Simulation summary

Q: What does r2SCAN+rVV10 give for a 4-layer stack of WS2 in AbA BcB CbC BcB stacking (sites lettered from the bottom, anions in capitals) (remark: not checked against measurements)?
A: The interlayer binding energy per interface is 22.48 meV Å⁻², the potential step (top vacuum minus bottom vacuum) is -54.3 mV and the out-of-plane 2D polarization (positive upward) is -0.481 pC/m.